Computed values

DFT (PBEsol) gives Mg₂Cd₃STe₄ (Imm2) (remark: without LO-TO splitting) a highest zone-center phonon of 334 cm-1. PET-MAD-S 1.6 (machine-learned potential) gives RbPdF₆ (R3̄m) (remark: without LO-TO splitting) a highest zone-center phonon of 618 cm-1. DFT (PBEsol) predicts that CaCo₂Sn₂ (I4/mmm) (remark: without LO-TO splitting) has a highest zone-center phonon of 258 cm-1. DFT (PBEsol) predicts that Ta₃WMo₂ (P4/mmm) (remark: without LO-TO splitting) has a highest zone-center phonon of 232 cm-1. DFT (PBEsol) predicts that RhPtCu₄ (P4/mmm) (remark: without LO-TO splitting) has a highest zone-center phonon of 258 cm-1. DFT (PBEsol) predicts that BaSrPt (F4̄3m) (remark: without LO-TO splitting) has a highest zone-center phonon of 114 cm-1. DFT (PBEsol) predicts that RbKSc₂As₂O (I4mm) (remark: without LO-TO splitting) has a highest zone-center phonon of 353 cm-1. DFT (PBEsol) gives CaP4 (P21/c) (remark: without LO-TO splitting) a highest zone-center phonon of 476 cm-1. DFT (PBEsol) gives Hf₃TaNi₂ (Fmm2) (remark: without LO-TO splitting) a highest zone-center phonon of 263 cm-1. DFT (PBEsol) gives Nb₈Ir (Fmmm) (remark: without LO-TO splitting) a highest zone-center phonon of 230 cm-1. DFT (PBEsol) gives Zr6PdTe2 (P-62m) (remark: without LO-TO splitting) a highest zone-center phonon of 219 cm-1. MACE-MPA-0 (machine-learned potential) predicts that Ti₂Ru₃Ga (P3̄m1) (remark: without LO-TO splitting) has a highest zone-center phonon of 280 cm-1.